Calculated properties

crystal	case	method	remark	O(film)–Pt(electrode) contacts per unit interface area [per nm²]	minimum O(film)–Pt(electrode) interatomic distance d_min [angstrom]	mean contact distance d(O_film–Pt_electrode) [angstrom]	Hf(film)–Pt(electrode) contacts per unit interface area [per nm²]	minimum Hf(film)–Pt(electrode) interatomic distance d_min [angstrom]	mean contact distance d(Hf_film–Pt_electrode) [angstrom]
short-circuited Pt(111)/Hf₀.₅Zr₀.₅O₂(111)/Pt(111) capacitor with the film in the ferroelectric Pca2_1 phase	6 cation planes thick, ordered alloy, fcc Pt strained to fit the film, abrupt single-domain model, polarization counted from cubic fluorite, with 1 O removed for each outermost cation at its top interface, polarized away from the top interface, at the interface that the polarization points toward	r2SCAN+rVV10	not checked against measurements	4.4	2.06	2.07	15.5	2.81	3.30